Simulation summary

formula, symmetry, system, method, remark, surface energy γ [J m⁻²]
PdNiGe₂, Pmn2₁, "(100) face, 5.3 Å film", PBE, doubtful: it includes the strain energy of another functional's geometry, 1.18
CaMn₅S₆, C2/m, "(100) face, 16.6 Å film", LDA, not the ground state; doubtful: it includes the strain energy of another functional's geometry, 1.10